Computed values

1. InAlPSb (R3m), +2% uniaxial strain along [11-20]: MACE-MPA-0+D3(BJ) (machine-learned potential) (remark: without LO-TO splitting) ω_max(Γ) 425 1/cm